Simulation summary

Within r2SCAN meta-GGA, a Se(Te) center in Y5Ni2Te in No. 69 (substitution level 1/4) is found to have a density of states within about 0.4 eV of the Fermi level of 0.865 states/eV per atom.
Within HSE06 hybrid DFT, a neutral O(i) center in MgY2Sn9 in No. 123 (24-atom supercell) is found to have a density of states within about 0.4 eV of the Fermi level of 0.393 states/eV per atom.
Within r2SCAN+SOC, a Sb(P) center (site 3 of 5) in Mo8P5 in No. 6 (substitution level 1/10) is found to have a density of states within about 0.4 eV of the Fermi level of 0.590 states/eV per atom.
Within rev-vdW-DF2, Hf2ZrNbN4 in No. 166 (remark: doubtful) is found to have a density of states within about 0.4 eV of the Fermi level of 0.345 states/eV per atom.